First-principles data

1. CsCl-type HfRu, geometry optimized at the r²SCAN level: r2SCAN + SOC + Boltzmann transport with a constant mean free path (remark: the same calculation in r2SCAN missed its lab check) apparent charge-carrier density from the modulus of the mean Hall constant at 295 K 1.51 ×10²² cm⁻³, Hall mobility at 295 K divided by the mean free path in nm 1.72 cm2/V·s
2. YRh2B2C (I4/mmm), geometry optimized at the r²SCAN level: LAK + Boltzmann transport with a constant mean free path (remark: the same calculation in r2SCAN missed its lab check) apparent charge-carrier density from the modulus of the mean Hall constant at 295 K 2.38 ×10²² cm⁻³, Hall mobility at 295 K divided by the mean free path in nm 1.89 cm2/V·s
3. D024 TiPd3 (P63/mmc), r2SCAN structure: PBEsol + Boltzmann transport with a constant mean free path (remark: the same calculation in r2SCAN missed its lab check) apparent charge-carrier density from the modulus of the mean Hall constant at 295 K 1.08 ×10²² cm⁻³, Hall mobility at 295 K divided by the mean free path in nm 1.42 cm2/V·s
4. MoNi4 (I4/m), r2SCAN structure: r2SCAN + Boltzmann transport with a constant mean free path (remark: this method missed its lab check) apparent charge-carrier density from the modulus of the mean Hall constant at 295 K 6.57 ×10²² cm⁻³, Hall mobility at 295 K divided by the mean free path in nm 0.882 cm2/V·s